First-principles data

Crystal & Space group & Case & Theory & Remark & ⁹³Nb Fermi contact hyperfine coupling a$_{iso}$ [MHz] \\
\hline
monoclinic ZrO$_2$ & P2$_1$/c, No. 14 & complex formed by zirconium-site niobium and zirconium-site strontium (Nb$_\text{Zr}$–Sr$_\text{Zr}$), charge -2, spin 1/2, about C1 symmetry, nucleus: Nb with 7 O at 1.94 to 2.29 Å, part of the defect and with the most spin & PBEsol on HSE06 geometries & transition-metal guests' couplings missed their lab check; much of the isotropic part may be the PAW potential's error; the PAW potential put a test molecule's isotropic part far off; the orbital term is left out, and may be large & -135 \\